Calculated properties

## MgSc4Al5 in P4/mmm, (101) surface, 9.3 Å film
SOGGA results
WF: 3.62 eV

## RuWO5 in Pmma, (110) face, film thickness 6.7 Å
r2SCAN meta-GGA results
remark: doubtful
WF: 5.45 eV

## Nb, (001)-oriented film, thickness: approx. 14 Å
HSE12 results
WF: 4.74 eV

## TaRhCuGa in F-43m, (110) surface, 4.3 Å film
r2SCAN meta-GGA results
WF: 4.38 eV

## Mg3Au2Zn4 in C2/m, (010) face, film thickness 6.4 Å
N12 results
WF: 3.78 eV

## La2Ru2Al in Immm, (100) face, film thickness 4.0 Å
rev-vdW-DF2 results
WF: 2.92 eV

## PdZrMoSe6 in Cm, ultrathin sheet, thickness of 2 layers
r2SCAN meta-GGA results
remark: doubtful
WF: 5.66 eV

## Mg3In2Ga in Cmmm, (010) face, film thickness 20.4 Å
DFT-LDA results
WF: 4.04 eV